DFT results

monoclinic HfO2 (P21/c), In on Hf's site next to La on Hf's site, charge -1, spin 1/2, about C1 symmetry, nucleus: Hf with 7 O at 2.03 to 2.31 Å, 2.16 Å from the atom with the most spin / PBEsol on HSE06 geometries (remark: this charge is never the stable one) / net unpaired spin inside the atomic Voronoi polyhedron: 0.003 electrons